Within r2SCAN+rVV10, a free-standing (101) slab of polar orthorhombic (Pca21) HfO2 with 8 cation layers (polar c axis, -1.5% in-plane biaxial strain, 1 OH⁻ on the P+ face and 1 H⁺ on the P− face per 35 Å²) (remark: not checked against measurements; the bare film is only metastable) is found to have a H2O adsorption energy per pair of charges placed on the faces, relative to the clean slab (negative if exothermic) of -4.053 eV.

a free-standing (100) slab of tetragonal (P42/nmc) Hf0.5Zr0.5O2 with 8 cation layers (planes indexed in a 3.6 × 3.6 × 5.2 Å lattice, alternating hafnium and zirconium planes, 2 F replacing oxygen at each of 1 site(s) per 37 Å² per face) was studied in r2SCAN on r2SCAN+rVV10 geometries (remark: not checked against measurements; the bare film is only metastable; it may have no barrier to the lower form; only metastable), where its oxygen-to-fluorine substitution energy of the bare film per O replaced by 2 F (reactant HF, byproduct H2O, negative if favorable) equals -3.180 eV.